First-principles data

RuAl (Pm-3m), step along [011] on the Al-ended (100) surface, unreconstructed, one layer high, from the vicinal (5 -1 1) surface with terraces 10.5 Å wide, third lowest-energy edge termination in PBEsol at midway chemical potentials, whose least coordinated atom is Al with 7 neighbours, with 1 fewer Al atom per period than the crystal and its terraces would have by DFT (PBEsol) → drop in ledge energy per repeat length on geometry optimization -317 meV, number of missing neighbors within 3.09 Å per step period, in excess of those of the terraces 4, period along the step edge 4.21 Å, step height 2.98 Å
hexagonal ruthenium (P63/mmc), [0001]-oriented step edge on the (10-10) face, (6-1-50) vicinal slab, no reconstruction, step height 1 layer, terrace width 14.8 Å, short first interlayer spacing on the terrace, second-lowest-energy step-edge termination (PBEsol), minimum coordination number 5 at Ru by DFT (PBEsol) → drop in ledge energy per repeat length on geometry optimization 386 meV, number of missing neighbors within 3.15 Å per step period, in excess of those of the terraces 5, period along the step edge 4.24 Å, step height 2.33 Å
molybdenum disilicide, [001]-oriented step edge on the (110) face, C11b structure, unreconstructed, one layer high, from the vicinal (210) surface with terraces 6.8 Å wide by DFT (PBEsol) → drop in ledge energy per repeat length on geometry optimization 158 meV, number of missing neighbors within 3.13 Å per step period, in excess of those of the terraces 6, period along the step edge 7.82 Å, step height 2.26 Å
Ta (Im-3m), step along [1-11] on the (110) surface, unreconstructed, one layer high, from the vicinal (3 2 -1) surface with terraces 6.7 Å wide by DFT (PBEsol) → drop in ledge energy per repeat length on geometry optimization 130 meV, number of missing neighbors within 3.41 Å per step period, in excess of those of the terraces 2, period along the step edge 2.84 Å, step height 2.32 Å
cubic iridium (Fm-3m), loosely packed step along the [11-2] direction on the (111) facet, vicinal model: unreconstructed (354), single-height steps, terrace width = 10.8 Å by DFT (PBEsol) → drop in ledge energy per repeat length on geometry optimization 309 meV, number of missing neighbors within 3.25 Å per step period, in excess of those of the terraces 4, period along the step edge 4.70 Å, step height 2.21 Å
cubic molybdenum (Im-3m), [1-11]-oriented step edge on the (110) face, vicinal model: unreconstructed (3 2 -1), single-height steps, terrace width = 6.4 Å by DFT (PBEsol) → drop in ledge energy per repeat length on geometry optimization 179 meV, number of missing neighbors within 3.25 Å per step period, in excess of those of the terraces 2, period along the step edge 2.71 Å, step height 2.21 Å
cubic titanium nitride (Fm-3m), close-packed A-type ledge, whose riser is a square microfacet, on the (111) face (nitrogen termination), single-height step on vicinal (335) with 9.5 Å wide terraces, no reconstruction, PBEsol lowest-energy edge at midpoint chemical potentials, minimum coordination number 3 at N, N-deficient by 0.33 atoms per repeat unit with respect to the bulk and terraces by DFT (PBEsol) → drop in ledge energy per repeat length on geometry optimization -1147 meV, number of missing neighbors within 2.53 Å per step period, in excess of those of the terraces 0.0, period along the step edge 2.98 Å, step height 2.43 Å
nickel disilicide, close-packed A-step edge (square microfacet) on the (111) face, C1 (fluorite) structure, non-reconstructed stepped (223) surface, whole Si-Ni-Si sandwich outermost, one-layer steps between 15.4 Å terraces, energetically second most favourable edge in PBEsol halfway between the chemical potential limits, edge coordination down to 5 at Si, surplus of 1 Si per step period over crystal and terraces by DFT (PBEsol) → drop in ledge energy per repeat length on geometry optimization 144 meV, number of missing neighbors within 2.80 Å per step period, in excess of those of the terraces 2.67, period along the step edge 3.81 Å, step height 3.11 Å